At the WC level, BeCdO2 (space group I-42d) (+2% strain along the [100] axis, no transverse cell relaxation) shows a calculated band gap of 1.3 eV.
According to DFT (PBEsol), CsSiSe3 (space group P-1) has a calculated band gap of 1.5 eV.
According to r2SCAN+SOC, ordered GeS0.2Se0.2Te0.6 (space group Cm) (-2% (001) biaxial strain) has a calculated band gap of 0.5 eV.
At the r2SCAN50 level, SrIn2SnO6 (space group R3) shows a calculated band gap of 6.6 eV.
According to HSE03, Cs2AgBiBr6 (space group Fm-3m) (at a pressure of 2 GPa) has a calculated band gap of 1.9 eV. In experiments on Cs2AgBiBr6 (elpasolite (double perovskite), Fm-3m) at ambient pressure, the band gap is 2.19 eV (powder, indirect).
According to HSE06 hybrid DFT, La4Ga4O4Se3S5 (space group Pm) has a calculated band gap of 2.9 eV.
According to rSCAN, NaAgS (space group F-43m) has a calculated band gap of 0.7 eV.
According to vdW-DF3-opt2, ZnAlSbSe (space group R3m) (remark: doubtful: the gap is so narrow that the bands may be crossed or inverted) has a calculated band gap of 0.1 eV.